crystal & case & theory & remark & result \\
\hline
hydroxylated (0001) surface of α-Al$_2$O$_3$ at a bridging OH coverage of 15.3 nm⁻² & band of the rock of CH3 bonded to Si (mixed with the antisymmetric Si-C stretch of CH3 bonded to Si; the 3rd highest in wavenumber of 3 such; 2 modes per cell) at the reacting site before the step O-SiMe3* + Al2Me6 → O-Al2Me5* + SiMe4 (earlier: SiMe3(NMe2) binds at O-H and loses NMe2 as HNMe2), 1.4 nm² supercell & GGA-PBEsol & not checked against measurements & infrared intensity (per cell, field normal to the surface) 3.8 km/mol \\
α-cristobalite SiO$_2$(101) slab bearing 4.9 single silanols (≡Si-OH) per square nanometer of surface & band of the Si-O stretch of O bonded to In and Si (one mode per cell) at the reacting site after the step O-SiMe3* + InMe3 → O-InMe2* + SiMe4 (earlier: SiMe3(NMe2) binds at O-H and loses NMe2 as HNMe2), 1.6 nm² supercell & GGA-PBEsol & not checked against measurements; another conformer than in r2SCAN+rVV10; the product may have lower forms; rough, from few k-points & infrared intensity (per cell, summed over both in-plane directions) 130 km/mol \\